DFT results

Mn3InC [Pm-3m]; r²SCAN; energy of formation: -0.11 eV per atom
Sr3Mg7Sn4 [C2/m]; r2SCAN+rVV10; energy of formation: -0.47 eV per atom
Ag2AuBr6 [P-1]; r²SCAN; energy of formation: -0.29 eV per atom
olivine-type Ca2SiSe4; r2SCANh; energy of formation: -1.59 eV per atom
ReHg8As7P8 [P1]; r2SCAN+rVV10; energy of formation: 0.13 eV per atom
MgMnTi2O6 [R3]; r2SCAN+U; energy of formation: -3.04 eV per atom
NaAsS2 [P2_1/c]; r2SCAN+rVV10; energy of formation: -0.72 eV per atom
Cd24Zn7RuO32 [Cm]; r²SCAN; energy of formation: -1.24 eV per atom
α-Zr [P6_3/mmc], NM calculation; r2SCAN+rVV10; energy of formation: 0.01 eV per atom
rock-salt ScN, NM calculation; r2SCAN+rVV10; energy of formation: -2.26 eV per atom [experimental value: ScN (Fm-3m): formation enthalpy = -284.5 kJ/mol, or -1.474 eV/atom (single crystal, 298 K)]
LiHf2Al5 [Pbam]; r²SCAN; energy of formation: -0.40 eV per atom
BaCu2Ga2 [C2/c]; r²SCAN; energy of formation: -0.31 eV per atom
NaZn2InTe4 [I-42m]; HSE06+D3; energy of formation: -0.54 eV per atom
LiPd7As2 [I4/mmm]; GGA-PBEsol; energy of formation: -0.36 eV per atom
Ag16BiGa15Te8S24 [P1]; r2SCANh; energy of formation: -0.55 eV per atom
WC-type CrC [P-6m2]; r²SCAN; energy of formation: 0.09 eV per atom
Sr7MgTa32O88 [P312]; r²SCAN; energy of formation: -3.20 eV per atom
Tl2HgTe2 [Pbam]; r2SCANh; energy of formation: -0.28 eV per atom
Ru5PtGa6 [Immm]; r²SCAN; energy of formation: -0.42 eV per atom
CuAuSn [P63/mmc]; r²SCAN; energy of formation: 0.18 eV per atom
Sn5SbTe4 [I4/mmm]; r2SCAN+rVV10; energy of formation: -0.21 eV per atom
Ni2PdTe4 [Fd-3m]; GGA-PBEsol; energy of formation: -0.27 eV per atom
LaCuGa3 [I4mm]; r²SCAN; energy of formation: -0.61 eV per atom
Ta4CN3 [Pm-3m]; r²SCAN; energy of formation: -0.91 eV per atom